Computed values

a free-standing (011) film of 8 cation layers cut from polar orthorhombic (Pca21) HfO2, polar axis c, with 2 H2O taken up on each face and 1 × (H⁺ taken off on the positive face and H⁺ added on the negative face) per 37 Å² cell by r²SCAN+rVV10 (remark: not checked against measurements) -> mean cation–O bond length for 3-coordinate O on the negatively polarized surface 2.08 Å, Bader charge averaged over O atoms bound to 3 cations on the face with negative polarization charge -1.29 e, mean bond distance of OH with 1 neighboring cation at the surface with negative polarization charge 2.07 Å, average QTAIM charge of OH with 1 cation neighbor at the surface with negative polarization charge -0.69 e, d_avg(OH–cation) for 2-fold coordination at the negative polar surface 2.23 Å, average Bader charge of OH coordinated to 2 cations on the negatively polarized surface -0.72 e